Computed values

Compound & Space group & Functional & Remark & Result & measured \\
\hline
orthorhombic La$_{9}$Ni$_{5}$O$_{19}$ & Fmm2 & r2SCAN+U & - & heat of formation -2.90 eV atom⁻¹ & - \\
Hf3Nb2Ga3 & P63/mcm & r2SCAN, quasi-harmonic to first order & - & r²SCAN orientation-averaged coefficient of linear thermal expansion at 300 K 7.4 ×10⁻⁶ K⁻¹; average linear thermal expansion coefficient from 300 to 1000 K calculated with r2SCAN 7.7 ×10⁻⁶ K⁻¹; r2SCAN Grüneisen parameter γ at 300 K 1.48; constant-volume thermal pressure coefficient at 300 K from the r2SCAN functional 3.19 MPa/K; α$_{a}$ (300 K, r2SCAN) 7.9 ×10⁻⁶ K⁻¹; r2SCAN b-axis CTE at 300 K 7.9 ×10⁻⁶ K⁻¹ & - \\
(11$\bar{2}$1)-oriented WC-type chromium monocarbide surface & P$\bar{6}$m2 & r²SCAN & on (11−21), O next to Cr, H to C & DFT-r2SCAN energy of side-by-side H$_{2}$O dissociation products -1.17 eV & - \\
HT-clinoenstatite magnesium metasilicate & - & r²SCAN & - & crystal density 3.10 g cm⁻³; energy relative to competing phases 7 meV per atom; cohesive energy (E$_{coh}$) 6.04 eV atom⁻¹ & MgSiO3 (enstatite, Pbca): density 3.25 g/cm³ (natural gem material, typical value) \\